- Al_In-H complex near the a-HfO2/a-In2O3 interface, within non-crystalline In2O3, 6.7 Å from interface no. 1: r2SCAN (remark: one site in one model; not checked against measurements) hydrogen binding energy (positive when bound, relative to the free atom) for EF at the top of the valence band of amorphous In2O3 4.77 eV, energy released on binding a free H atom, with the Fermi level at mid-gap of amorphous In2O3 4.20 eV, binding energy of H relative to a free H atom (positive if bound), Fermi level at the CBM of amorphous In2O3 3.64 eV
- alpha-quartz silicon dioxide, H interstitial, charge state -1: r2SCAN Bader partial charge q on one silicon atom lying 1.5 Å from the defect center 3.15 e, average Bader charge of 2 O atoms 2.2 Å from the defect center -1.62 e, Bader partial charge q on one oxygen atom lying 2.3 Å from the defect center -1.61 e, average Bader charge of 2 O atoms 2.5 Å from the defect center -1.62 e, Bader partial charge q on one silicon atom lying 2.7 Å from the defect center 3.22 e, Bader partial charge q on one oxygen atom lying 2.7 Å from the defect center -1.62 e
- gas-phase reaction PHMe2 → PMe2 + H: a collision-limit estimate on CCSD(T)//PBE0-D3(BJ) (remark: not checked against measurements) upper-limit estimate of log10(k∞ / s⁻¹) at T = 200 °C -20.2, upper-limit estimate of log10(k∞ / s⁻¹) at T = 300 °C -13.8, upper-limit estimate of log10(k∞ / s⁻¹) at T = 400 °C -9.2
- gas-phase dissociative ionization e⁻ + MoCp(NH2) → Mo(NH2) + Cp⁺ + 2 e⁻: PBE0-D3(BJ)//ωB97X-D3(BJ) (remark: not checked against measurements; a structure keeps a stray imaginary mode) 0 K thermochemical limit for the reaction 11.98 eV
- gaseous InF3(CO), name: carbonyltrifluoroindium: B2GP-PLYP-D3(BJ)//ωB97X-D3(BJ) (remark: not checked against measurements; the ion is at best metastable) adiabatic electron affinity 1.95 eV, vertical detachment energy of the anion 3.10 eV
- a-InGaZnO (In:Ga:Zn = 1:1:2), O atom (neighbours Zn at 1.97 Å (which has 4 O), Zn at 2.00 Å (4 O), Zn at 2.01 Å (4 O), Zn at 2.03 Å (4 O)), defect-free, melt-quenched sample 3, broadened by 1 eV, energy scale aligned to the experimental peak of ZnO: LAK with a full core hole on r²SCAN geometries (remark: not checked against measurements; a learned potential made the glass) O K-edge absorption cross section at the 1st of 2 peaks 1.30 Mb, σ_abs at O K-edge peak 2 of 2 0.50 Mb
- interstitial Ge in amorphous SiO2, in charge state +1, EF = (E_VBM + E_CBM)/2, averaged over the most favourable site per cell: r²SCAN+rVV10 on r²SCAN geometries (remark: not checked against measurements; a learned potential made the glass) formation energy with μ_Ge = E(bulk Ge) 2.74 eV, insertion energy relative to an isolated Ge atom -1.32 eV
- clean (-111) facet of m-HfO2, reaction Hf(acac)2* + Hacac(g) → Hf(acac)3* + H* (on O) at a top Hf atom (originally bonded to 6 O), 1.31 nm² supercell: r²SCAN+rVV10 (remark: not checked against measurements; a state may be metastable; crowded by its periodic images; the last uptake includes an O atom's return to its site) energy of reaction for ligand uptake -0.32 eV